Compound	Space group	Case	Method	Remark	Result	expt.
Na₂SrGeO₄	No. 36	-	r2SCAN	-	density 4.11 g/cm³; energy above the convex hull of competing phases 37 meV/atom; E_coh per atom 4.62 eV per atom	-
Ti₂Pd₃Pt₃	No. 194	-	r2SCAN, from the Fermi surface	-	mean plasma frequency 1.55 eV	-
Tl₃InCl₄	No. 229	-	r2SCAN, of the electrons alone	-	birefringence δ 0.000; refractive index (RI) 2.346	-
NaCN	No. 44	-	r2SCAN+rVV10	or more	highest hole effective mass in any crystal direction 50 m_e	-
InNbO₃	No. 160	-	r2SCAN	-	effective mass of electrons 1.74 m_e	-
NaCuTe	P4/nmm	-	r2SCAN+rVV10	-	E_form -0.57 eV per atom	-
ordered MgSe₀.₅S₀.₅	No. 115	-	r2SCAN, of the electrons alone, at long wavelengths	-	refractive index (RI) 2.002; birefringence δ 0.001	-
Pb₃SnSe₃I₂	No. 160	-	r2SCAN+rVV10	-	m*_DOS,e 0.33 m_e; effective electron mass m_n* in the direction of lowest mass 0.30 m_e; largest principal value of the conduction-band effective mass tensor 0.58 m_e; energy of the next band above the CBM at the same k-point, relative to the CBM 0.90 eV; density of states effective mass of holes m_dh 0.24 m_e; effective hole mass m_h* along the direction of smallest mass 0.20 m_e	-
SnO	No. 63	-	HSE06	-	theoretical smallest valence-to-conduction band separation at the same k-point 2.35 eV	SnO (P4/nmm): smallest direct gap 2.5 eV
ZrPdGa	P-62m	-	r2SCAN	-	width of the hyperbolic energy window 0.30 eV; chroma √(a*² + b*²) 6; lightness L* 80; CIELAB red–green component -2; CIELAB b* 6; plasma energy (minimum over polarisation directions) 0.93 eV	-
Cd₃BeTe₄	No. 215	-	r2SCAN	-	net spin moment 0.00 μ_B/atom	-
Ba₂Cu₂Ga	No. 164	-	r2SCAN	-	E_form -0.19 eV per atom	-
W₂Ga₅	No. 127	-	r2SCAN+rVV10	-	current spin polarization (I_maj − I_min)/(I_maj + I_min) 0.0 %; rms Fermi velocity 4.03 10⁵ m/s; lowest intraband plasma frequency over all polarization directions 3.03 eV; bulk resistivity times mean free path, ρ_0λ 19.8 10⁻¹⁶ Ω m²; ρ_0λ along the optimal transport axis 17.1 10⁻¹⁶ Ω m²; (ρλ)_max (worst axis) 21.6 10⁻¹⁶ Ω m²	-
cubic CaZrF6	Fm-3m	-	r2SCAN+rVV10	-	average volume per atom 19.2 A^3/atom	-
TaO₂(CNO)	No. 12	-	r2SCAN, of the electrons alone, at long wavelengths	-	birefringence δ 0.326; refractive index (RI) 2.062	-
BaBe₂SiP	No. 107	-	PBEsol	-	E_form -0.38 eV per atom	-
LaBi₃As₄	No. 221	-	r2SCAN+rVV10	-	average volume per atom 27.6 A^3/atom	-
SrMgSbH	P3m1	-	r2SCAN	-	highest electromechanical coupling k² of a plate in the thickness-longitudinal mode 20.5 %; maximum longitudinal piezoelectric strain coefficient d 39.1 pC/N; highest longitudinal piezoelectric stress constant 1.12 C/m2; largest transverse piezoelectric stress coefficient e31,f of a film clamped in plane 0.72 C/m2; maximum piezoelectric voltage constant g_33 over all directions 215.8 mV m/N; largest ratio of the squared effective piezoelectric coefficient e31,f to the absolute permittivity 3.3 GPa	-
Si12O23	C2	-	r2SCAN, averaged at 300 K	-	average hole effective mass 0.95 m_e	-
ordered NaBa₀.₅Sr₀.₅H₃	No. 146	-	r2SCAN	-	density 2.94 g/cm³; E_coh per atom 2.45 eV per atom	-
Y₂ZrO₅	No. 14	-	r2SCAN	-	static k value 28.7	-
RbInO2	R-3m	temperature: 300, carriers: electrons, doping: 19	r2SCAN's bands with HSE06's correction to the gap (without spin-orbit coupling)	-	theoretical band gap of the band structure used 3.61 eV	-
TcRh	R-3m	-	PBEsol	-	E_form -0.04 eV per atom	-
GeMoAsTe₂	No. 164	-	r2SCAN	-	minimum interband spacing to the next-higher band over near-edge electron states 0.00 eV; minimum energy spacing between the highest and second-highest valence bands near the band edge 0.14 eV; r2SCAN hole effective mass averaged in the layer plane 1.36 m_e	-